Simulation summary

Q: What does scalar-relativistic MP2 give for an isolated pair of neutral Zn and Ir atoms (lowest electronic state found, relative to the separate atoms) (remark: not checked against measurements; lacks spin-orbit coupling, which matters here)?
A: The interatomic potential at 1 Å is 168.5 eV, the interatomic potential at 1.1 Å is 104.8 eV, the interatomic potential at 1.2 Å is 65.88 eV, the interatomic potential at 1.4 Å is 25.90 eV, the interatomic potential at 1.5 Å is 15.96 eV and the interatomic potential at 2 Å is 0.237 eV.

Task: estimate the scalar-relativistic Hartree-Fock result for the Cu + Ta system (two neutral atoms in free space) (lowest potential curve found, separated-atom asymptote set to zero) (remark: not checked against measurements).
Answer: interatomic potential at 0.8 Å 407.9 eV and interatomic potential at 0.9 Å 239.0 eV

Q: What does scalar-relativistic CCSD(T) give for the Rb + Lu system (two neutral atoms in free space) (lowest potential curve found, separated-atom asymptote set to zero) (remark: not checked against measurements)?
A: The interatomic potential at 0.45 Å is 4314.6 eV, the interatomic potential at 0.5 Å is 3104.0 eV, the interatomic potential at 0.6 Å is 1624.9 eV, the interatomic potential at 0.7 Å is 909.8 eV, the interatomic potential at 0.8 Å is 546.0 eV and the interatomic potential at 0.9 Å is 341.6 eV.

Q: What does scalar-relativistic Hartree-Fock give for an isolated pair of neutral Mg and Hf atoms (lowest electronic state found, relative to the separate atoms) (remark: not checked against measurements; lacks spin-orbit coupling, which matters here)?
A: The interatomic potential at 0.9 Å is 162.2 eV, the interatomic potential at 1 Å is 109.2 eV, the interatomic potential at 1.1 Å is 73.84 eV, the interatomic potential at 1.2 Å is 50.15 eV, the interatomic potential at 1.3 Å is 34.56 eV and the interatomic potential at 1.4 Å is 24.31 eV.

Q: What does scalar-relativistic CCSD(T) give for the Al + Rh system (two neutral atoms in free space) (lowest potential curve found, separated-atom asymptote set to zero) (remark: not checked against measurements)?
A: The interatomic potential at 1.1 Å is 57.86 eV, the interatomic potential at 1.2 Å is 34.68 eV, the interatomic potential at 1.3 Å is 20.30 eV, the interatomic potential at 1.4 Å is 11.31 eV, the interatomic potential at 1.5 Å is 5.618 eV and the interatomic potential at 1.6 Å is 1.999 eV.

Task: estimate the scalar-relativistic r²SCAN result for the Be + C system (two neutral atoms in free space) (lowest potential curve found, separated-atom asymptote set to zero) (remark: not checked against measurements).
Answer: interatomic potential at 0.25 Å 424.7 eV, interatomic potential at 0.3 Å 283.3 eV, interatomic potential at 0.35 Å 195.5 eV, interatomic potential at 0.4 Å 139.4 eV, interatomic potential at 0.45 Å 102.5 eV and interatomic potential at 0.5 Å 77.64 eV

Task: estimate the scalar-relativistic CCSD(T) result for an isolated pair of neutral Ne and Bi atoms (lowest electronic state found, relative to the separate atoms) (remark: not checked against measurements; lacks spin-orbit coupling, which matters here).
Answer: interatomic potential at 0.9 Å 174.4 eV, interatomic potential at 1 Å 112.3 eV, interatomic potential at 1.1 Å 71.82 eV, interatomic potential at 1.2 Å 46.20 eV, interatomic potential at 1.3 Å 30.09 eV and interatomic potential at 1.4 Å 19.92 eV

Q: What does scalar-relativistic PBE0 give for the Mg + Ge system (two neutral atoms in free space) (lowest potential curve found, separated-atom asymptote set to zero) (remark: not checked against measurements)?
A: The interatomic potential at 0.5 Å is 767.0 eV, the interatomic potential at 0.6 Å is 452.7 eV, the interatomic potential at 0.7 Å is 269.9 eV, the interatomic potential at 0.8 Å is 160.5 eV, the interatomic potential at 0.9 Å is 98.57 eV and the interatomic potential at 1 Å is 63.09 eV.